First-principles data

1. Cr6TiP4 in P-6m2, hexagonal, As atom occupying a P lattice site (6-fold site), 12.5% As: PBEsol near-Fermi-level density of states (DOS, window half-width ≈ 0.4 eV) 0.981 states/eV per atom
2. Sc2MgSi2 in P4/mbm, tetragonal: HSE06 near-Fermi-level density of states (DOS, window half-width ≈ 0.4 eV) 0.273 states/eV per atom
3. Sn3Ir2Ti3 in P-62m, hexagonal, W atom occupying a Ti lattice site, 1 in 9: LDA (remark: doubtful: the average over energy may be far from the value at the Fermi level itself, and can even change the other way) near-Fermi-level density of states (DOS, window half-width ≈ 0.4 eV) 0.717 states/eV per atom
4. GaAl3N3As in Pm: rSCAN near-Fermi-level density of states (DOS, window half-width ≈ 0.4 eV) 0.046 states/eV per atom
5. Zn2MgSr5 in Fmmm, orthorhombic: PBEsol near-Fermi-level density of states (DOS, window half-width ≈ 0.4 eV) 1.128 states/eV per atom
6. GaMg6O8 in Fm-3m, cubic, neutral vacancy on the Mg sublattice, 30-atom cell: PBEsol near-Fermi-level density of states (DOS, window half-width ≈ 0.4 eV) 0.760 states/eV per atom
7. Sn5Cu6Au in P-6m2, hexagonal, neutral vacancy on the Sn sublattice (site 3 of 3), 36-atom cell: AM05 near-Fermi-level density of states (DOS, window half-width ≈ 0.4 eV) 0.365 states/eV per atom
8. Nb2ScSi2 in P4/mbm, tetragonal, neutral antisite Nb on the Sc sublattice, 30-atom cell: PBEsol (remark: doubtful) near-Fermi-level density of states (DOS, window half-width ≈ 0.4 eV) 0.427 states/eV per atom
9. Zn5Ir6Ge in Cmmm, orthorhombic, neutral antisite Ge on the Zn sublattice (site 3 of 3), 36-atom cell: r²SCAN+SOC near-Fermi-level density of states (DOS, window half-width ≈ 0.4 eV) 0.344 states/eV per atom
10. AlMo2Nb2C3 in P63/mmc, hexagonal, P atom occupying a C lattice site (next to 3 Mo and 3 Nb), 16.7% P: r2SCAN near-Fermi-level density of states (DOS, window half-width ≈ 0.4 eV) 0.515 states/eV per atom
11. Ti2HfC in Cmmm, orthorhombic: PBEsol near-Fermi-level density of states (DOS, window half-width ≈ 0.4 eV) 0.848 states/eV per atom
12. IrMo3Ta4 in Pmmm, orthorhombic, neutral vacancy on the Ta sublattice (next to 2 Ir and 6 Mo), 32-atom cell: r2SCAN near-Fermi-level density of states (DOS, window half-width ≈ 0.4 eV) 0.626 states/eV per atom